r2SCAN+rVV10 predicts that a 3-atom Ru cluster on α-cristobalite SiO2(101) with 4.9 Si-CH3 per nm² (lowest flat-lying form) (remark: the flat form isn't level) has a d_min(Ru-Ru) in the cluster of 2.18 Å, a nearest-neighbor distance to a surface O atom of 2.33 Å, a cluster net charge from Bader analysis of 0.11 e, a net Hirshfeld spin moment of the cluster of 1.9 μ_B and an E_adh, frozen free-cluster reference (positive = bound) of 0.97 eV.
r2SCAN+rVV10 predicts that (Ta, N) co-substituted perovskite SrTiO₃ (1 Ta on Ti sites and 1 N on O sites per 4 formula units) (lowest-energy configuration found, zero stress, space group P4, pseudocubic axes with a ≤ b ≤ c) (remark: not checked against measurements; omits the quantum motion that keeps real SrTiO3 non-polar; includes local shifts around the defects) has a site-averaged Ti polar displacement δa of 0.000 Å, a site-averaged Ti polar displacement δb of 0.000 Å and an average c-axis polar displacement of titanium atoms of 0.101 Å.